r2SCAN meta-GGA run on Zr2Ga contact to AlN (000-1) finished: interfacial energy γ = 0.33 J/m2
r2SCAN meta-GGA run on LaSi2 contact to InAlAs2 (001) finished: interfacial energy γ = -0.39 J/m2
r2SCAN meta-GGA run on Mo2N contact to GaP (110) finished: interfacial energy γ = 1.44 J/m2
r2SCAN meta-GGA run on BaSi contact to Si (111), with segregated Ge finished: interfacial energy γ = 0.38 J/m2